First-principles data

Crystal  Space group  Case  Theory  Remark  Result  lab value
MnP-type nickel monosilicide  Pnma, #62  +1.5% isotropic strain within the (001) plane  HSE06  -  calculated E_gap 0.00 eV  unstrained NiSi (Pnma): band gap = 0 eV (metallic, no gap)
ordered SnS1.5Se0.5  Ima2, #46  -3% isotropic strain within the (001) plane  LDA  -  volume per atom 22.2 Å^3/atom  -
GeHfN2O  Cm, #8  -  HLE17  doubtful  m_h* (harmonic average over directions) 1.928 m_e  -
aluminum niobate (AlNbO4)  I41md, #109  -  MACE-MPA-0 (machine-learned potential)  -  volume per atom 10.7 Å^3/atom  -
HfPt6Si4  P-6m2, #187  -  r2SCAN+SOC  -  DOS near E_F (about ±0.4 eV) 0.274 states/eV per atom  -
YAlF6  Fm-3m  on the lattice of YGaF6  r2SCAN  without LO-TO splitting  highest Γ-point phonon frequency 600 cm-1  -
TiVGe2Si2  F222  -  HSE06  -  DOS near E_F (about ±0.2 eV) 0.236 states/eV per atom  -
ScAl5N6  P3m1, #156  +1.5% isotropic strain within the (0001) plane  PBEsol  without LO-TO splitting  highest Γ-point phonon frequency 815 cm-1  -
TiMoNiAl  F-43m, #216  -  optB88-vdW  -  elastic stiffness coefficient c44 54.65 GPa; Hill-averaged Poisson ratio 0.354; longitudinal wave velocity of the polycrystalline aggregate 5.885 km/s; speed of sound (shear waves, polycrystal) 2.800 km/s; θ_D from the mean sound velocity 387.5 K  -
ordered InTeBr0.5I0.5  Cm, #8  -  HSE06+D3  without LO-TO splitting  highest Γ-point phonon frequency 240 cm-1  -
ordered MnIn0.5Al0.5  P4/mmm, #123  at the lattice parameters of Mn2InGa  PBEsol+DMFT  -  calculated E_gap 0.00 eV  -
SrCa3Ge4  Cm  -1% uniaxial strain along [100]  r2SCAN  -  volume per atom 25.6 Å^3/atom  -
TiRu3  Pm-3m, #221  -  PBEsol  without LO-TO splitting  highest Γ-point phonon frequency 240 cm-1  -
CsKAg2O4  C2  -1% biaxial strain in the (001) plane  r2SCAN+D3(BJ)  -  E_strained − E_unstrained 0.678 meV per atom; ⟨σ_∥⟩ (tension positive) -0.496 GPa  -
TaHfWMo  F-43m  -  PBEsol  -  volume per atom 17.0 Å^3/atom  -
CaGa2TiO6  R3, #146  -  AM05  doubtful  m_h* (harmonic average over directions) 3.036 m_e  -
Ga3AlP2Sb2  P3m1  on the lattice of Ga3AlAs2Sb2  r2SCAN  without LO-TO splitting  highest Γ-point phonon frequency 398 cm-1  -
ordered CsGaBr1.5Cl1.5  P1, #1  -  PBEsol  -  electron band mass 0.92 m_e  -
ordered Li3Sb0.5As0.5  P4/nmm, #129  (2,2) superlattice  PBEsol  -  θ_D from the mean sound velocity 403.1 K  -
ordered Hf1.5Ti0.5Rh  P4mm, #99  -  r2SCAN  without LO-TO splitting  highest Γ-point phonon frequency 264 cm-1  -
stannite Cu2HgGeS4  -  -2.25% [110] uniaxial strain  mTASK  -  calculated E_gap 0.84 eV  unstrained Cu2HgGeS4 (high-temperature orthorhombic, Pmn21): band gap = 1.6 eV
aluminum monoselenide (AlSe)  R-3m, #166  -  HSE06+D3  without LO-TO splitting  highest Γ-point phonon frequency 468 cm-1  -
TaW2N3  R32  -  WC  -  DOS near E_F (about ±0.4 eV) 0.459 states/eV per atom  -
B2 MnPd  -  applied [110]–[001] shear of +3.6%  PBEsol  not the ground state  total magnetic moment per atom 2.18 μ_B/atom  -